DFT results

Sc2GeTe4 (space group I-4m2, #119) by r2SCAN => length of lattice vector a 5.908 Å, unit-cell edge length c 11.72 Å, ρ_calc 5.465 g/cm3, ⟨d_NN⟩ 2.909 Å
Nb4W5Mo (space group P4/mmm, #123), [100] axis strained uniaxially by -1.6% by PET-OMat-S (machine-learned potential) => atomic volume 16.8 Å³ per atom
Sc2Au4Cd3 (space group P-3m1, #164) by SOGGA => ΔE_f -0.50 eV per atom
AgAlSiO4 (space group I-4, #82) by PBEsol => second-order elastic constant C33 117.2 GPa, second-order elastic constant C44 37.27 GPa, Voigt-Reuss-Hill Poisson ratio ν_VRH 0.335, aggregate compressional wave velocity V_P 5.677 km/s, S-wave velocity of the polycrystalline material 2.826 km/s, Debye temperature (elastic) 397.2 K